Computed values

Ni₂ZrGe₂ (I4/mmm), (100)-oriented surface, 7.6 Å film by PBEsol -> work function 4.58 eV
La₂CoSi (R3m), (112̄0)-oriented surface, 6.1 Å film by LDA -> work function 3.11 eV
CaScPt₂Al (I4̄m2), (100)-oriented surface, 8.3 Å film by rev-vdW-DF2 -> work function 3.48 eV
ordered MgZr₀.₅Ti₀.₅ (P4mm), (110)-oriented surface, 10.5 Å film by r2SCAN+D3(BJ) -> work function 3.53 eV
C40 NbGe₂, (0001)-oriented surface, 6.8 Å film by r2SCAN -> work function 4.32 eV
Ti₃Ga₂N (P4₁32), (001)-oriented surface, 5.1 Å film by HSE06 -> work function 3.66 eV
CaPt₂ (P6₃/mmc), (101̄0)-oriented surface, 13.9 Å film by HSE06 -> work function 3.21 eV
ZrPdSn (Pnma), (010)-oriented surface, 6.8 Å film by r2SCAN -> work function 4.40 eV